Computed values

At the LDA level, FeCo6Ni2 [Immm] shows a magnetic moment per atom of 1.5 Bohr magnetons per atom.
According to PBEsol, a (10-10)-oriented surface of iron silicide (Fe2Si) [P-62m] (5.6 Å film) has a magnetic moment per atom of 1.4 Bohr magnetons per atom.
At the r2SCAN level, the (001) surface of CuWO4 [P21/c] (7.9 Å film) (remark: not the ground state) shows a magnetic moment per atom of 0.2 Bohr magnetons per atom.
At the PBEsol level, a (10-10)-oriented slab of Y-Pt-In-Al compound Y2Pt4InAl (about 8 Å thick, with Co for the outermost Pt) shows a magnetic moment per atom of 0.3 Bohr magnetons per atom.
According to HISS, a (110)-oriented surface of Co-Pt-Cu compound Co3Pt4Cu [P4/mmm] (7.6 Å film) (remark: doubtful: the cells may be in different spin or electronic states, so their differences needn't come from the stated change) has a magnetic moment per atom of 1.1 Bohr magnetons per atom.
At the PBEsol level, a (110)-oriented surface of half-Heusler RhMnSb (10.6 Å film) shows a magnetic moment per atom of 1.2 Bohr magnetons per atom.
At the r2SCAN level, the Ti-Co-Pd compound Ti4Co3Pd [R-3m] shows a magnetic moment per atom of 0.3 Bohr magnetons per atom.
According to rMS-RPBEl, MnFe2CoPt2 [P4mm] has a magnetic moment per atom of 1.7 Bohr magnetons per atom.
At the HSE06 level, a (010)-oriented slab of Hf-Co-Zn compound Hf2Co2Zn (about 10 Å thick (on the ordered crystal's own axes), with Fe for the outermost Co) shows a magnetic moment per atom of 0.4 Bohr magnetons per atom.
At the HISS level, a (11-20)-oriented surface of Co-Pt-Ni-Cu compound Co2PtNiCu4 [P3m1] (3.8 Å film) shows a magnetic moment per atom of 0.7 Bohr magnetons per atom.
At the WC level, the (110) surface of Nb2CrRu [P4/mmm] (6.6 Å film) shows a magnetic moment per atom of 0.4 Bohr magnetons per atom.
At the r2SCAN level, the (110) surface of SrV3O8 [C2/m] (14.0 Å film) shows a magnetic moment per atom of 0.1 Bohr magnetons per atom.